- Cd₃HgO₆Zn₂ (P1, no. 1): r²SCAN heat of formation -1.15 eV per atom
- C₄HfSnTi₂ (P3m1, no. 156): HSE (remark: doubtful: it includes the strain energy of another functional's geometry) heat of formation -0.08 eV per atom